compound  symmetry  functional  remark  E_mix (ref. GeSi3C3Sn and GePb3C3Sn, both Pmm2) [meV per atom]
orthorhombic GePb2SiC3Sn  #25  r2SCAN+rVV10  doubtful: it includes the strain energy of another functional's geometry  65.98